formula & case & theory & remark & result \\
\hline
reaction Cu(iPr-amd)* → Cu(CH3CH(CH3)NC(CH2)NCH(CH3)CH3)* + H* on Al/Cu-terminated η2-CuAl(001) (axes b < c < a) & iPr-amd: N,N'-diisopropylacetamidinate & rev-vdW-DF2 & - & C–H distance in the transition state, breaking bond 1.59 Å; ν‡ (magnitude of the imaginary frequency, fixed slab) 859 cm⁻¹; q$_{ads}$(TS), net Bader charge -1.63 e; ZPE correction to E$_a$,fwd -0.24 eV \\
reaction Sc(acac)3* → Sc(CH3C(O)CHC(CH2)O)(acac)2* + H* on Al/Sc-terminated Al3Sc(111) precovered with 10.3 Sc per nm² & 2.03 nm² cell, acac: acetylacetonate & rev-vdW-DF2 & the surface itself rearranges & C–H distance in the transition state, breaking bond 1.37 Å; ν‡ (magnitude of the imaginary frequency, fixed slab) 778 cm⁻¹; ZPE correction to E$_a$,fwd -0.16 eV \\
H abstraction from adsorbed Mo((CH$_3$)$_3$CN)2(N(CH$_3$)$_2$)2, giving Mo(CH$_3$C(CH$_2$)(CH$_3$)N)((CH$_3$)$_3$CN)(N(CH$_3$)$_2$)2* and H*, on Mo(321) at a CO precoverage of 5.4 nm⁻² & 1.67 nm² cell & rev-vdW-DF2 & - & C–H distance in the transition state, breaking bond 1.56 Å; ν‡ (magnitude of the imaginary frequency, fixed slab) 1044 cm⁻¹; q$_{ads}$(TS), net Bader charge -1.34 e; ZPE correction to E$_a$,fwd -0.14 eV \\
the reaction CH3OH* → CH2OH* + H* on Ru(0001) precovered with 1.3 dmpd per nm² & 1.59 nm² cell, dmpd: 2,4-dimethylpentadienyl & rev-vdW-DF2 & - & C–H distance in the transition state, breaking bond 1.47 Å; ν‡ (magnitude of the imaginary frequency, fixed slab) 987 cm⁻¹; q$_{ads}$(TS), net Bader charge -0.18 e; ZPE correction to E$_a$,fwd -0.17 eV \\
the reaction Rh(EtCp)(chd)* → Rh(cyclo[CH2CHCHCHCHCH])(EtCp)* + H* on Rh(111) precovered with 10.2 H per nm² & 1.57 nm² cell, chd: 1,3-cyclohexadiene & rev-vdW-DF2 & - & C–H distance in the transition state, breaking bond 1.51 Å; ν‡ (magnitude of the imaginary frequency, fixed slab) 862 cm⁻¹; q$_{ads}$(TS), net Bader charge 0.20 e; ZPE correction to E$_a$,fwd -0.16 eV \\
*CH$_3$CC → *CH$_2$CC + *H on the Al/Ru-terminated RuAl(110) facet & - & rev-vdW-DF2 & - & C–H distance in the transition state, breaking bond 1.61 Å; ν‡ (magnitude of the imaginary frequency, fixed slab) 798 cm⁻¹; q$_{ads}$(TS), net Bader charge -1.24 e; ZPE correction to E$_a$,fwd -0.16 eV \\
the reaction Co(acac)2* → Co(CH3C(O)CHC(CH2)O)(acac)* + H* on Co/Si-terminated CoSi(100) precovered with 2.6 N(CH3)2 per nm² & 1.56 nm² cell, acac: acetylacetonate & rev-vdW-DF2 & - & C–H distance in the transition state, breaking bond 1.52 Å; ν‡ (magnitude of the imaginary frequency, fixed slab) 794 cm⁻¹; q$_{ads}$(TS), net Bader charge -0.59 e; ZPE correction to E$_a$,fwd -0.07 eV \\
the reaction CH3CH2CH2* → CH3CH2CH* + H* on Al-terminated Ni2Al3(10-11) & - & rev-vdW-DF2 & - & C–H distance in the transition state, breaking bond 1.69 Å; ν‡ (magnitude of the imaginary frequency, fixed slab) 1205 cm⁻¹; q$_{ads}$(TS), net Bader charge -1.51 e; ZPE correction to E$_a$,fwd -0.17 eV \\
cyclo[C(CH$_3$)CCCHCH(O)]* + O* → cyclo[C(CH$_2$)CCCHCH(O)]* + OH* on Ir(100) & - & rev-vdW-DF2 & - & C–H distance in the transition state, breaking bond 1.43 Å; length of the forming H-O bond in the transition state 1.17 Å; ν‡ (magnitude of the imaginary frequency, fixed slab) 1294 cm⁻¹; q$_{ads}$(TS), net Bader charge -1.46 e; ZPE correction to E$_a$,fwd -0.15 eV \\
the reaction cyclo[CH2CH2CH2CHCHCH]* → chd* + H* on Si/Ti-terminated C54-TiSi2(131) (axes a < b < c) & chd: 1,3-cyclohexadiene & rev-vdW-DF2 & - & C–H distance in the transition state, breaking bond 1.65 Å; ν‡ (magnitude of the imaginary frequency, fixed slab) 785 cm⁻¹; q$_{ads}$(TS), net Bader charge -1.20 e; ZPE correction to E$_a$,fwd -0.16 eV \\
reaction iPr-dad* + O* → CH3CH(CH3)NCHCHNC(CH3)CH3* + OH* on Ni(111) & iPr-dad: 1,4-diisopropyl-1,4-diazabutadiene & rev-vdW-DF2 & - & C–H distance in the transition state, breaking bond 1.38 Å; length of the forming H-O bond in the transition state 1.22 Å; ν‡ (magnitude of the imaginary frequency, fixed slab) 1418 cm⁻¹; q$_{ads}$(TS), net Bader charge -1.21 e; ZPE correction to E$_a$,fwd -0.18 eV \\
the reaction Ti(CH3)Cl3* → Ti(CH2)Cl3* + H* on Al-terminated Al3Ti(110) precovered with 7.1 CH3 per nm² & 1.4 nm² cell & rev-vdW-DF2 & the layer has a lower arrangement that the search missed; the layer rearranges into a higher form than its reference, and a lower one may exist; the search may have missed a lower arrangement of the layer; the layer is metastable; a lower path may have been missed & C–H distance in the transition state, breaking bond 1.57 Å; ν‡ (magnitude of the imaginary frequency, fixed slab) 906 cm⁻¹; ZPE correction to E$_a$,fwd -0.18 eV \\